DFT results

Formula  Space group  System  Theory  Remark  Result
orthorhombic KCNS  -  +3% [100] uniaxial strain, lateral dimensions fixed  DFT-LDA  -  E_strain 2.317 meV atom⁻¹; uniaxial stress (tension positive) 1.283 GPa
rocksalt NbC  Fm-3m, no. 225  -1.6% (110) biaxial strain  MACE-MPA-0 (machine-learned potential)  -  E_strain 11.40 meV atom⁻¹; avg. in-plane stress (+ = tension) -10.21 GPa
D88 Mn5Ge3  -  +2.4% (0001) biaxial strain  CHGNet 0.3.0 (machine-learned potential)  -  E_strain 10.19 meV atom⁻¹; avg. in-plane stress (+ = tension) 4.746 GPa
zincblende BeSe  F-43m, no. 216  -3% (111) biaxial strain  GFN1-xTB (tight binding)  -  E_strain 23.31 meV atom⁻¹; avg. in-plane stress (+ = tension) -7.771 GPa
Ti2Ni4ZnAl  P-3m1, no. 164  -1.2% [1-100] uniaxial strain  PET-OMat-S (machine-learned potential)  -  E_strain 0.982 meV atom⁻¹; uniaxial stress (tension positive) -2.010 GPa
C6H11NO2  P-1, no. 2  +0.5% [010] uniaxial strain  r²SCAN+D3(BJ)-ATM  -  E_strain 0.017 meV atom⁻¹
Pb6CdSTe6  R3m, no. 160  +0.5% (0001) biaxial strain  r²SCAN  -  E_strain 0.312 meV atom⁻¹; avg. in-plane stress (+ = tension) 0.329 GPa
36H-SiC  P3m1, no. 156  +0.5% (0001) biaxial strain  GGA-PBEsol  -  E_strain 0.951 meV atom⁻¹; avg. in-plane stress (+ = tension) 2.921 GPa
Pb3Sn3Se4Te2  C2/m, no. 12  applied [010]–[001] shear of +4.5%  PET-OMAD-S (machine-learned potential)  -  E_strain 1.814 meV atom⁻¹; shear stress σ_s 0.451 GPa
AlB2-type TaB2  -  applied [0001]–[11-20] shear of +3.6%  PET-OMat-S (machine-learned potential)  -  E_strain 8.448 meV atom⁻¹; shear stress σ_s 8.056 GPa
TiCo2IrSi5  P3m1, no. 156  +1% (0001) biaxial strain  SevenNet-0 (machine-learned potential)  -  E_strain 1.577 meV atom⁻¹; avg. in-plane stress (+ = tension) 1.779 GPa
C11H7N  P2_1, no. 4  +1.5% (001) biaxial strain  PET-MAD-S 1.6+D3(BJ) (machine-learned potential)  -  E_strain 0.236 meV atom⁻¹; avg. in-plane stress (+ = tension) 0.210 GPa
Zn2Cd2SSeTe2  Amm2, no. 38  -2.4% (001) biaxial strain, out-of-plane dimension fixed  MACE-MPA-0+D3(BJ) (machine-learned potential)  -  E_strain 10.89 meV atom⁻¹; avg. in-plane stress (+ = tension) -2.789 GPa
PtI2Br  C2/c, no. 15  -2% (001) biaxial strain  GGA-PBEsol  doubtful: it relaxed to a cell whose proportions differ from the given one's by over 8%  E_strain 2.662 meV atom⁻¹; avg. in-plane stress (+ = tension) -0.683 GPa
La3Cu3Sb4  I-43d, no. 220  +1.5% (110) biaxial strain  PET-OMat-S (machine-learned potential)  -  E_strain 4.627 meV atom⁻¹; avg. in-plane stress (+ = tension) 1.994 GPa
ZnGeO3 ilmenite  -  -0.75% (11-20) biaxial strain  PET-MAD-S 1.6 (machine-learned potential)  -  E_strain 1.197 meV atom⁻¹; avg. in-plane stress (+ = tension) -2.619 GPa